Calculated properties

1. CuAl3O6 [R-3, no. 148]: DFT-r2SCAN formation energy per atom -2.61 eV per atom
2. Fe2AlSn [P4/mmm]: DFT-r2SCAN calculated Eg 0.00 eV